Calculated properties

| Formula | Symmetry | Method | Remark | Result |
|---|---|---|---|---|
| filled skutterudite Ru4EuSb12 | - | r²SCAN+rVV10 | - | cohesive energy 4.06 eV per atom |
| tetragonal Pb2CsBr5 | - | vdW-DF-cx | - | volume 33.1 Å³ per atom |
| CuAs2O4 | P42/mbc | PBE+D3 | - | spin moment of Cu 0.62 μB |
| ZnMoO4 (zinc molybdenum oxide) | P-1 | HSE06+D3 | D3 may have made this false | lattice constant a 6.919 Å; lattice constant b 8.322 Å; lattice constant c 9.592 Å; cell angle α 96.67 degrees; cell angle β 106.93 degrees; cell angle γ 101.67 degrees |